- the gas-phase reaction [ZnCl(NMe2)]2 → 2 ZnCl(NMe2): ωB97M-V//PBE0-D3(BJ) (remark: not checked against measurements) ΔH_diss at 298 K 171.1 kJ mol⁻¹, ΔG (298 K, 1 bar) 112 kJ mol⁻¹, ΔG (500 K, 1 bar) 71 kJ mol⁻¹, ΔG (700 K, 1 bar) 32 kJ mol⁻¹
- hexagonal Al2 I1 La2 (space group #194), r2SCAN structure: LAK (remark: without dispersion, so weakly bound layers or chains may lie too far apart) ρλ along the a axis at constant λ 21.7 ×10⁻¹⁶ Ω m², ρ₀λ product along c (constant mean free path approximation) 177 ×10⁻¹⁶ Ω m², resistivity × mean free path (constant MFP, based on direction-averaged conductivity) 30.6 ×10⁻¹⁶ Ω m²
- clean α-Al2O3(0001) surface, surface Al atom (bonded to 5 O; 1.6 Å below the adsorbate-free surface's top heavy atom) beside reacted MoF6 (split into F4Mo (on Al and O) and 2 × F (on Al)), coverage 0.73 per nm²: PBEsol ΔSCF on r2SCAN+rVV10 geometries (remark: its lab check passed, but had no case like this; other products may be lower) Al 2p3/2 CLS relative to the substrate component 0.75 eV
- gas-phase dissociative ionization e⁻ + MgH(vinyl) → Mg(vinyl) + H⁺ + 2 e⁻: PBE0-D3(BJ)//ωB97X-D3(BJ) (remark: not checked against measurements) thermochemical threshold at 0 K 16.41 eV
- gas-phase reaction Ru(tBu-amd)2(CO)2 + H2 → RuH(tBu-amd)(CO)2 + HtBu-amd, tBu-amd: N,N'-di-tert-butylacetamidinato: transition-state theory on PBE0-D3(BJ) (remark: not checked against measurements; oxidative addition wasn't searched) log10 of the effective first-order rate constant in s⁻¹ for 100 Pa of coreactant at 200 °C -11.3, log10 of the effective first-order rate constant in s⁻¹ for 100 Pa of coreactant at 300 °C -8.7, log10 of the effective first-order rate constant in s⁻¹ for 100 Pa of coreactant at 400 °C -6.8
- Ge(100)-(2×1), with one H on each dimer atom, reaction Ge-H* + Ge2H6 → Ge-GeH3* + GeH4, 1.28 nm² cell: r2SCAN+rVV10 H–Ge separation at the saddle point for the bond that forms 1.68 Å, Ge-Ge separation at the saddle point (bond formed in the reaction) 3.74 Å, Ge–H separation at the saddle point for the bond that breaks 2.07 Å, transition-state distance of the cleaved Ge-Ge bond 2.95 Å, lower bound on the imaginary frequency of the transition state 399 cm^-1
- bare W(100) surface, one impact of a neutral 15 eV He atom, incident along the normal, on a line that passes 1.87 Å from W at the top and 1.94 Å from W at the top, slab at 0 K, depths below the host's highest atom, negative above it: r2SCAN molecular dynamics (remark: one trajectory, not a mean) distance of the incident particle from the nearest target atom 15.4 fs into the simulation 1.15 Å, distance of the incident particle from the nearest target atom 18.5 fs into the simulation 1.62 Å, distance of the incident particle from the nearest target atom 24.3 fs into the simulation 1.84 Å, distance of the incident particle from the nearest target atom 26.9 fs into the simulation 2.27 Å, distance of the incident particle from the nearest target atom 29.4 fs into the simulation 2.78 Å, distance of the incident particle from the nearest target atom 34.4 fs into the simulation 3.93 Å
- pristine RuAl(110), surface Ru atom (bonded to 6 Al and 4 Ru, and to F of the adsorbate; level with the adsorbate-free surface's top heavy atom) beside intact adsorbed MoF6, coverage 1.00 per nm²: r2SCAN ΔSCF on r2SCAN+rVV10 geometries (remark: its lab check passed, but had no case like this; partly dissociated, with a bond stretched by over 18%; at best metastable, as a reacted form is lower) Ru 3d5/2 CLS relative to the substrate component -0.05 eV, Ru 3d5/2 CLS in the initial-state approximation, relative to the substrate peak 0.06 eV, core-hole screening contribution to the Ru 3d5/2 BE shift relative to the substrate signal -0.11 eV
- rhombohedral ZnInGaO4 (indium gallium zinc oxide) (space group #160), Ca substituting for Zn (Ca_Zn), ordered model, neutral, averaged over directions: r2SCAN + T-matrix and Boltzmann transport (remark: this method missed its lab check; the real, disordered material conducts heat much less well) lattice heat conductivity for 1 × 10¹⁷ defects per cubic centimetre at room temperature 24.8 W/m-K, phonon heat conductivity for 1 × 10¹⁸ defects per cubic centimetre at room temperature 24.7 W/m-K, κ_lat(300 K) at a defect concentration of 1×10¹⁹ cm⁻³ 24.4 W/m-K, lattice thermal conductivity (LTC) with 1 × 10^20 defects/cm^3 at room temperature 22.2 W/m-K, lattice thermal conductivity at room temperature for a defect concentration of 1 × 10²¹ cm⁻³ 14.5 W/m-K
- GaN (space group P63mc), I2 stacking fault on (0001), under 3% compressive strain along the plane's normal, counting the work against that constant stress: PBEsol on r2SCAN geometries potential energy offset for electrons across the fault, cation-face side minus anion-face side -0.260 eV
- otherwise hydrogen-covered silicon (001)-(2×1) surface, reaction SiH3* + H* → SiH2* + H2(g) (elimination from an adsorbed fragment; the group's H leaves with the other site's H, and its Si atom bonds to that site) at neighbouring atoms of two dimers in one row (Si-SiH3 and Si-H), 2.36 nm² cell: ωB97M-V//r2SCAN+rVV10 with a CCSD(T) cluster correction (remark: not checked against measurements) reaction energy to the separated products 1.38 eV, reaction energy to the adsorbed products, before desorption 1.31 eV, product desorption energy 0.08 eV
- monoclinic zirconia, Ca substituting for Zr (Ca_Zr), net spin 0 μB at charge 0 and 1 μB at charge -1: HISS (remark: one charge is never the lowest (negative U); one vibration describes it poorly; such values missed their lab check) energy of the effective phonon mode at charge 0, 1D configuration coordinate for the 0/-1 transition 86 meV, Huang–Rhys factor on the q = -1 potential energy surface, starting from the q = 0 structure 100, energy of the effective phonon mode at charge -1, 1D configuration coordinate for the 0/-1 transition 38 meV